Simulation summary

Formula  Space group  Case  Functional  Remark  Lowest optical phonon at the zone centre (negative if imaginary) [cm⁻¹]
C6H2Cl2O4  P2_1/c, no. 14  under 6 GPa pressure  r²SCAN+D3(BJ)  -  90.03
Zr2N2Te  P6_3/mmc, no. 194  -  PET-OMAD-S (machine-learned potential)  -  68.63
TiPd4Ge3  I4/mmm, no. 139  -  PET-OMat-S (machine-learned potential)  -  -57.56
C10H6B2F4N4  C2/m, no. 12  under 4 GPa pressure  r²SCAN+D3(BJ)  -  98.20
Hf5ZrO3  R3, no. 146  -  MACE-MPA-0 (machine-learned potential)  -  68.22
Hf2PdC  Cmcm, no. 63  -  SevenNet-l3i5 (machine-learned potential)  -  31.16
SrSc2HfO6  R-3, no. 148  -  MACE-MPA-0+D3(BJ) (machine-learned potential)  -  92.82
Pd7Al  Fm-3m  -  GFN1-xTB (tight binding)  -  65.83
LiZr3C2  P6_3/mmc, no. 194  -  PET-OMat-S (machine-learned potential)  -  14.50
UReB3  P6_3/mmc, no. 194  -  r2SCAN meta-GGA  -  120.0
EuNiGa6  P4/mmm, no. 123  -  MACE-MPA-0 (machine-learned potential)  -  55.88
Sr2PtLi  R3m, no. 160  -  PET-MAD-S 1.6 (machine-learned potential)  -  68.86
Ni2CuAl  P4/mmm, no. 123  -  EAM (force field)  doubtful: it relaxed to a cell whose proportions differ from the given one's by over 8%  155.3
Na2Pt4SeS5  Cm, no. 8  -  PET-OMat-S (machine-learned potential)  -  66.06
YTiZrIr2  I-4m2, no. 119  -  HSE03  -  79.88
Mg2Si2SbPAs2  P1  -  SevenNet-0 (machine-learned potential)  -  35.31